First-principles data

With DFT (r2SCAN), we obtain for a Bi-on-N substitution in orthorhombic MoN [Pnma] a Bader charge on Bi of -0.30 e, an atomic magnetic moment of bismuth of 0 μB, a relaxation volume of 22.9 Å3, a closest Bi-Mo contact of 2.48 angstrom and a closest Bi-N contact of 2.88 angstrom. With DFT (r2SCAN), we obtain for a Bi-on-vanadium substitution in hexagonal VN [P-6m2] a Bader charge on Bi of 1.33 e, an atomic magnetic moment of bismuth of 0 μB, a relaxation volume of 12.8 Å3, a closest Bi-N contact of 2.25 angstrom and a closest Bi-V contact of 2.71 angstrom. Calculations on Bi migration by the vacancy mechanism in RuAl [Pm-3m] (on Ru's site, paired with a vacancy of Ru) with DFT (r2SCAN) yield a Bader charge of Bi in the lowest-energy configuration of -0.63 e, a magnetic moment of the bismuth atom in the minimum-energy configuration of 0 μB, a ground-state relaxation volume of 11.9 Å3, a shortest Bi–Al interatomic distance in the most stable configuration of 2.80 angstrom and a shortest Bi–Ru interatomic distance in the most stable configuration of 2.84 angstrom. Calculations on a Bi-on-N substitution in tetragonal Ta4N3 [I4/mmm] (B1-derived structure with ordered vacancies, energetically preferred inequivalent site) with DFT (r2SCAN) yield a Bader charge on Bi of -1.04 e, an atomic magnetic moment of bismuth of 0 μB, a relaxation volume of 24.7 Å3, a closest Bi-Ta contact of 2.54 angstrom and a closest Bi-N contact of 3.07 angstrom. With DFT (r2SCAN), we obtain for Bi diffusion via vacancies in cubic TiN [Fm-3m] (on the N sublattice, in a pair with one N vacancy) a Bader charge of Bi in the lowest-energy configuration of -0.87 e, a magnetic moment of the bismuth atom in the minimum-energy configuration of 0 μB, a ground-state relaxation volume of 25.2 Å3, a shortest Bi–Ti interatomic distance in the most stable configuration of 2.40 angstrom and a shortest Bi–N interatomic distance in the most stable configuration of 2.94 angstrom.